* α-cristobalite SiO2(101) with 4.9 single Si-OH groups per nm², reaction O-MoOCl3* + H2S → O-MoOCl2(SH)* + HCl (co-reactant's ligand exchange; following O-H* + MoOCl4 → O-MoOCl3* + HCl; the grafted Mo is bonded to one O of the surface), in-plane supercell area 1.63 nm²: r²SCAN+rVV10 R(H-Cl) in the transition-state geometry, new bond 1.59 Å, R(Mo-S) in the transition-state geometry, new bond 2.55 Å, transition-state interatomic distance of the S–H bond broken in the reaction 1.61 Å, transition-state interatomic distance of the Mo–Cl bond broken in the reaction 3.13 Å, νi(TS), lower bound 158 cm⁻¹